Calculated properties

Calculations on In2Al3As5 (R3m) with LDA yield a calculated electronic band gap of 0.57 eV.
With PBEsol, we obtain for Be5Pd (F-43m) (+1% biaxial strain in the (110) plane) a calculated electronic band gap of 0.00 eV.